DFT results

Cd3Hg2S5 [Imm2, No. 44] was studied in r²SCAN, where its calculated smallest direct gap equals 0.690 eV.

A neutral aluminum vacancy (site 7 of 7) in Al7P6As [R3m, No. 160] (supercell size: 56 atoms, reference: pure elements) was studied in GGA-PBEsol, where its defect formation energy equals 4.82 eV.

BiSbWO6 [Cm, No. 8] was studied in GGA-PBEsol (remark: doubtful), where its hole mass (harmonic mean over directions) equals 3.588 m_e.

Within HSE, the (110) surface of Y2InN [Cmcm] (10.3 Å film) is found to have a calculated band gap of 0.00 eV.

Within TASK, BaCaAs2(11-20) surface [P-6m2, No. 187] (t_film = 14.2 Å) is found to have an ionization potential of 2.33 eV.

Selenium incorporated on the silicon sublattice in CdI2-type SiS2 (1/9 substitution) was studied in rev-vdW-DF2, where its calculated widest gap near the Fermi level equals 1.472 eV and its calculated gap between filled and empty levels equals 1.472 eV.

Within LDA, BaAl2S4(100) surface [I422, No. 97] (t_film = 11.5 Å) is found to have an electron affinity of 3.15 eV.

Within optB88-vdW, ZnSe(11-20) surface [R3m, No. 160] (t_film = 8.0 Å) is found to have a calculated smallest direct gap of 2.256 eV. When bulk ZnSe (F-43m) is measured, the band gap is 2.67 eV (300 K, direct).

Within rev-vdW-DF2, a free-standing 2D crystal of SiAsS [P-1, No. 2] (2L) is found to have a calculated band gap of 1.60 eV.

Within GGA-PBEsol, the (11-20) surface of FeCN2 [P63/mmc] (6.1 Å film) (remark: not the ground state) is found to have a mean distance to the nearest neighbour of 1.399 Å, a distance between the film's outermost nuclei of 4.410 Å and a shortest distance between two atoms of 1.224 Å.

Within HSE, CaAu2Al [Pnma, No. 62] is found to have a density of states within about 0.4 eV of the Fermi level of 0.274 states/eV per atom.

BaSr2Sc2O6 [I4/mmm, No. 139] was studied in HSE, where its calculated smallest direct gap equals 3.382 eV.

Within GGA-PBEsol, lithium incorporated on the copper sublattice (site 1 of 2) in kesterite Cu2ZnSnSe4 [I-4, No. 82] (1/8 substitution) is found to have a substitution energy of -1.62 eV.

Within r²SCAN, a neutral thallium vacancy (10-fold site) in Tl3CoCl5 [I4/mcm, No. 140] (supercell size: 36 atoms, reference: pure elements) is found to have a defect formation energy of 2.41 eV.

Within r²SCAN, silicon incorporated on the germanium sublattice in CuGeAsS [R3m, No. 160] (1/13 substitution) is found to have a density of states within about 0.4 eV of the Fermi level of 0.091 states/eV per atom.

Cd4SSe2Te [Amm2, No. 38] was studied in vdW-DF-C09 (remark: doubtful: the gap is so narrow that the bands may be inverted), where its hole mass (harmonic mean over directions) equals 0.143 m_e.

Within LDA, MgCN2(11-20) surface [R-3m, No. 166] (t_film = 8.2 Å) is found to have an ionization potential of 5.60 eV.

CaLa3Ti4O12 [Pm] was studied in vdW-DF-C09, where its density of states within about 0.4 eV of the Fermi level equals 0.396 states/eV per atom.

Within SCAN+rVV10, gold incorporated on the tin sublattice in columbite-type SnO2 (Au doping level: 12.5%) is found to have a net spin moment of the cell of 1 μB and a largest spin moment on one atom of 0.407 μB.

Within PET-OMAD-S (machine-learned potential), HfTiSe4 [P2/m, No. 10] (remark: doubtful: it includes the strain energy of another functional's geometry) is found to have an energy of mixing from HfSe2 and TiSe2 in the P-3m1 structure of 17.89 meV/atom.

PtAg3 [R-3m] was studied in EAM (force field), where its shear modulus (Hill average) equals 40.90 GPa, its Young's modulus (Hill average) equals 110.9 GPa, its elastic constant C11 equals 226.3 GPa, its elastic constant C12 equals 118.4 GPa, its elastic constant C13 equals 83.60 GPa and its elastic constant C33 equals 161.4 GPa.

As substituting for O in NiRh2O4 [I41/amd] (1 in 16) was studied in r²SCAN (remark: doubtful: the reference from which the result counts may be unsound), where its substitution energy equals 1.99 eV.

Within HSE, CaZn(110) surface [Pm-3m, No. 221] (t_film = 15.3 Å) is found to have a calculated band gap of 0.00 eV.

HfPdCuGa [F-43m, No. 216] was studied in GGA-PBEsol, where its energy of formation equals -0.52 eV per atom.

Cadmium incorporated on the magnesium sublattice (site 2 of 6) in Mg4YCu [Cmmm, No. 65] (1/32 substitution) was studied in r²SCAN, where its density of states within about 0.4 eV of the Fermi level equals 0.493 states/eV per atom.

Arsenic incorporated on the germanium sublattice (4-fold site) in Y2Pd4GaGe3 [C222, No. 21] (1/9 substitution) was studied in GGA-PBEsol, where its density of states within about 0.4 eV of the Fermi level equals 0.513 states/eV per atom.

In6Ga2NAs7 [P1, No. 1] was studied in HSE (remark: doubtful: the gap is so narrow that the bands may be crossed or inverted), where its calculated band gap equals 0.10 eV.

Within r²SCAN, Mn substituting for Fe in Sr3ZrFe2O9 [P-3m1] (1 in 6) is found to have a lattice constant a of 5.552 Å, a lattice constant c of 6.834 Å, a mean distance from the doped site to its 6 nearest neighbours of 1.912 Å and a change in volume per atom of -0.047 %.

Within HSE, Zn4SSe3 [Amm2, No. 38] is found to have a calculated widest gap near the Fermi level of 2.425 eV and a calculated gap between filled and empty levels of 2.425 eV.

A free-standing 2D crystal of RhTeCl [C2/m, No. 12] (3L) was studied in r2SCAN+D3(BJ), where its cleavage energy equals 0.37 J/m².

FePt2Ni [C2/m, No. 12] was studied in r²SCAN, where its longitudinal speed of sound in a polycrystal equals 4.886 km/s, its transverse speed of sound in a polycrystal equals 2.588 km/s and its elastic Debye temperature equals 361.4 K.

Within HISS, PbC2N2S2 [C2/c, No. 15] is found to have a calculated widest gap near the Fermi level of 3.898 eV and a calculated gap between filled and empty levels of 3.898 eV.